Calculations on InAlP2 in the P-4m2 structure with 12.5% Sn occupancy of the Al sublattice (1.4×10²¹ cm⁻³) (atomically ordered alloy, neutral dopants on a regular lattice, r2SCAN cell of the dopant-free crystal, SOC off) with LAK on r2SCAN geometries (remark: not checked against measurements) yield a M_tot per dopant of 0.99 Bohr magnetons, a μ(Sn) of 0.17 Bohr magnetons and a magnetic moment on the nearest neighbors of Sn of 0.33 Bohr magnetons.

Calculations on 2H-MoS2:Sn (P63/mmc, [Sn] = 7.7×10²⁰ cm⁻³, 4.17% of Mo sites) (layered bulk, q = 0 dopants in a periodic supercell, cell fixed at the host r2SCAN+rVV10 lattice, dopant site mm2, spin-orbit coupling not included) with LAK on r2SCAN+rVV10 geometries (remark: not checked against measurements; another form is close in energy, and other methods may prefer it) yield a M_tot per dopant of 1.99 Bohr magnetons, a μ(Sn) of 0.03 Bohr magnetons and a magnetic moment on the nearest neighbors of Sn of 0.04 Bohr magnetons.

Calculations on InAlP2 (P-4m2) with a substitutional C concentration of 6.8×10²⁰/cm³ (6.25% of In lattice sites) (ordered alloy host, neutral dopants in a periodic supercell, lattice fixed at undoped r2SCAN values, Cs site, without spin-orbit coupling) with DFT-r2SCAN (remark: not checked against measurements; another form is close in energy, and other methods may prefer it) yield a M_tot per dopant of 1 Bohr magnetons, a μ(C) of 0.36 Bohr magnetons and a magnetic moment on the nearest neighbors of C of 0.04 Bohr magnetons.

Calculations on 3C-SiC:V (F-43m, [V] = 1.5×10²¹ cm⁻³, 3.12% of C sites) (periodic doping, neutral charge state, lattice vectors held at pristine r2SCAN values, 3m symmetry at the dopant, SOC off) with DFT-r2SCAN (remark: not checked against measurements; its carriers are neither clearly free nor bound) yield a M_tot per dopant of 2.99 Bohr magnetons, a μ(V) of 1.62 Bohr magnetons and a magnetic moment on the nearest neighbors of V of 0.07 Bohr magnetons.

With DFT-r2SCAN, we obtain for thallium-doped diamond (Fd-3m, 1.56% of C sites substituted, 2.8×10²¹ cm⁻³) (regularly spaced neutral dopants, constrained to the pristine r2SCAN cell, no SO coupling) (remark: not checked against measurements) a M_tot per dopant of 0.99 Bohr magnetons, a μ(Tl) of 0.17 Bohr magnetons and a magnetic moment on the nearest neighbors of Tl of 0.38 Bohr magnetons.

With DFT-r2SCAN, we obtain for hexagonal AlN (P63mc) with Si substituting for 2.78% of the Al atoms (1.3×10²¹ cm⁻³) (neutral dopants in periodic images, cell of undoped host at r2SCAN, Cs, no SOC) (remark: not checked against measurements; another form is close in energy, and other methods may prefer it) a M_tot per dopant of 1 Bohr magnetons, a μ(Si) of 0.10 Bohr magnetons and a magnetic moment on the nearest neighbors of Si of 0.14 Bohr magnetons.

Calculations on SiGe (F-43m) with Cd on 3.12% of the Ge sites (7.3×10²⁰ cm⁻³) (ordered alloy, periodic array of neutral dopants, at the undoped r2SCAN lattice, no spin-orbit coupling) with HSE06 on r2SCAN geometries (remark: not checked against measurements; unreliable, as the coarse k-mesh may polarize the carriers falsely; its carriers are neither clearly free nor bound) yield a M_tot per dopant of 2 Bohr magnetons, a μ(Cd) of 0.17 Bohr magnetons and a magnetic moment on the nearest neighbors of Cd of 0.35 Bohr magnetons.

With LAK on r2SCAN geometries, we obtain for Si3Ge (P-4m2) with N on 3.12% of the Ge sites (3.8×10²⁰ cm⁻³) (ordered alloy, periodic array of neutral dopants, at the undoped r2SCAN lattice, site symmetry m, no spin-orbit coupling) (remark: not checked against measurements; another form is close in energy, and other methods may prefer it) a M_tot per dopant of 1 Bohr magnetons, a μ(N) of 0.06 Bohr magnetons and a magnetic moment on the nearest neighbors of N of 0.26 Bohr magnetons.